First-principles data

(-111)-oriented monoclinic HfO2 after surface hydroxylation (2.3 × 10¹⁴ terminal and 2.3 × 10¹⁴ bridging OH groups/cm²), surface O atom (bonded to 3 Hf, and to Hf of the adsorbate; 1.2 Å below the adsorbate-free surface's top heavy atom) beside the adsorbed product of the step (O)2Hf(NMe2)2* + H2O → (O)2Hf(NMe2)(OH)* + HNMe2 (earlier: Hf(NMe2)4 binds at O-H and loses NMe2 as HNMe2, then the grafted group loses NMe2 as HNMe2 to another O-H), coverage 0.76 per nm² by r2SCAN on r2SCAN+rVV10 geometries (remark: the product may have lower forms) -> ground-state Bader charge of O -1.37 e, net Bader charge of the core-ionized oxygen atom, core-hole charge included -0.83 e
clean Ir(111) surface, O atom (in C4O4W; bonded to C; O-C 1.15 Å; one of 3 alike) of reacted W(CO)6 (split into C4O4W (on Ir) and 2 × CO (on Ir)), coverage 0.98 per nm² by r2SCAN on r2SCAN+rVV10 geometries (remark: other products may be lower) -> ground-state Bader charge of O -1.12 e, net Bader charge of the core-ionized oxygen atom, core-hole charge included -0.73 e, Bader electrons gained by the adsorbate upon core-hole creation (overestimates the charge transfer) 0.89, initial-state ΔBE(O 1s) range across like atoms (max − min) 0.50 eV
α-cristobalite SiO2(101) with 4.9 single silanols per nm², surface O atom (bonded to Si, and to Al of the adsorbate; 0.3 Å below the adsorbate-free surface's top heavy atom) beside the adsorbed product of the step O-AlMe2* + H → O-AlMe(CH2)* + H2 (earlier: AlMe3 monomer binds at O-H and loses Me as CH4), coverage 0.61 per nm² by r2SCAN on r2SCAN+rVV10 geometries (remark: the product may have lower forms) -> ground-state Bader charge of O -1.63 e, net Bader charge of the core-ionized oxygen atom, core-hole charge included -0.90 e
a-Al2O3 (7.2 OH/nm²), O atom (bonded to H and C; donating an H bond to O) of intact adsorbed hexafluoroacetylacetone (enol), coverage 0.90 per nm² by r2SCAN on r2SCAN+rVV10 geometries (remark: one small patch, and a learned potential made the glass; the surface is metastable, as it has a lower form) -> ground-state Bader charge of O -1.22 e, net Bader charge of the core-ionized oxygen atom, core-hole charge included -0.73 e, Bader electrons gained by the adsorbate upon core-hole creation (overestimates the charge transfer) 0.20
bixbyite In2O3 (space group Ia-3), Ga on In's site, charge 0, on the In site with 6 O at 2.18 Å, atom: O with 1 Ga at 2.05 Å and 3 In at 2.15 to 2.23 Å, 2.0 Å from the defect by r²SCAN -> ground-state Bader charge of O -1.29 e, Bader charge difference Δq of O (defective minus pristine crystal) 0.00 e
OH-terminated 4H-SiC(0001) (one OH per surface Si atom), O atom (in ClMoO2; bonded to Mo; accepting an H bond from O; one of 2 alike) of the adsorbed product of the step O-H* + MoO2Cl2 → O-MoO2Cl* + HCl, coverage 1.02 per nm² by r2SCAN on r2SCAN+rVV10 geometries (remark: an idealized termination; the product may have lower forms) -> ground-state Bader charge of O -0.79 e
hydroxylated β-Ga2O3(010) (5.8 terminal OH/nm², 5.8 bridging OH/nm²), O atom (in ClMoO2; bonded to Mo) of the adsorbed product of the step O-H* + MoO2Cl2 → O-MoO2Cl* + HCl, coverage 0.73 per nm² by r2SCAN on r2SCAN+rVV10 geometries (remark: the product may have lower forms) -> ground-state Bader charge of O -0.77 e, net Bader charge of the core-ionized oxygen atom, core-hole charge included -0.52 e, Bader electrons gained by the adsorbate upon core-hole creation (overestimates the charge transfer) 0.39
baddeleyite (ZrO2), native O interstitial (O_i), charge -2 by r²SCAN -> Bader charge of one O atom 0.0 Å from the defect center -1.27 e, average Bader charge of 2 Zr atoms 2.1 Å from the defect center 2.63 e, Bader charge of one Zr atom 2.2 Å from the defect center 2.65 e, average Bader charge of 2 O atoms 2.4 Å from the defect center -1.29 e, Bader charge of one O atom 2.5 Å from the defect center -1.29 e, average Bader charge of 2 O atoms 2.6 Å from the defect center -1.35 e